DFT results

crystal	space group	system	functional	remark	result
Ru	P63/mmc	Mn-O pair (Mn on Ru's site and interstitial O), 96-site supercell	PBEsol on rescaled r2SCAN geometries	not checked against measurements; the functionals find different magnetic states	binding energy (of the most stable configuration found, positive if they attract) 1.081 eV
Mo	Im-3m	pair of substitutional Ti and Cl atoms on the Mo sublattice, supercell with 108 lattice sites	RPBE on rescaled r2SCAN geometries	the same calculation in r2SCAN missed its lab check on indium's pairs in Cu and Ag	binding energy (of the most stable configuration found, positive if they attract) 0.176 eV
Co	Fm-3m	interstitial-interstitial C–N complex, supercell with 108 lattice sites	RPBE on rescaled r2SCAN geometries	not checked against measurements	binding energy (of the most stable configuration found, positive if they attract) -0.004 eV
Rh	Fm-3m	interstitial-interstitial C–H complex, 108-site supercell, pair separation 3.98 Å, 1 common host neighbor, C coordinated by 6 Rh and H by 6 Rh	RPBE on rescaled r2SCAN geometries	not checked against measurements	binding energy (positive if they attract) -0.039 eV
Al	Fm-3m	interstitial H paired with Mn substituting for Al, supercell of 108 sites, pair distance 4.36 Å, 1 shared host neighbour, H with 4 neighbouring Al	RPBE on rescaled r2SCAN geometries	not checked against measurements	binding energy (positive if they attract) -0.004 eV
Cu	Fm-3m	pair of substitutional Mo and Ti atoms on the Cu sublattice, supercell of 108 sites, pair distance 2.49 Å, ideal sites 2.53 Å apart, 4 shared host neighbours	RPBE on rescaled r2SCAN geometries	the same calculation in r2SCAN missed its lab check on indium's pairs in Cu and Ag; the interaction reaches far, so further shells and periodic images may matter	binding energy (positive if they attract) 0.517 eV
AlRu	Pm-3m	interstitial-interstitial N–O complex, structure type: CsCl, supercell size: 108 sites	PBEsol on rescaled r2SCAN geometries	not checked against measurements; the interaction reaches far, so further shells and periodic images may matter	binding energy (of the most stable configuration found, positive if they attract) -0.094 eV
Ir	Fm-3m	interstitial N paired with Mn substituting for Ir, 108-site cell, 1.80 Å separation, no common host neighbours, N with 3 Ir neighbours	RPBE on rescaled r2SCAN geometries	not checked against measurements; the functionals find different magnetic states	binding energy (positive if they attract) 0.609 eV